Calculated properties

At the r2SCAN meta-GGA level, AgMgVO4 (I-4) shows an unsigned quadrupole coupling constant (QCC) of O of 1.54 MHz and a maximum oxygen nuclear quadrupole resonance (NQR) frequency of 0.432 MHz. According to r2SCAN + spin-orbit coupling, monoclinic RbSrSbS4 (P2_1/m) has a spin-splitting energy ΔE (VB) of 0.00 meV, a linear spin-splitting coefficient for holes of 0.00 eV Å, a spin splitting of the conduction band of 0.00 meV and a conduction band spin splitting parameter αc of 0.00 eV Å. At the r2SCAN meta-GGA level, monoclinic Ru4Rh2Pt3 (C2/m) shows a theoretical band gap in the presence of spin-orbit coupling of 0.00 eV. According to r2SCAN meta-GGA, monoclinic Mo2Pt (C2/m) has a number of electrons in occupied 4d states per Mo atom of 5.2, an occupied Mo 4d band center relative to the Fermi level of -2.69 eV, a number of electrons in occupied 5d states per Pt atom of 8.8 and an occupied Pt 5d band center relative to the Fermi level of -4.39 eV.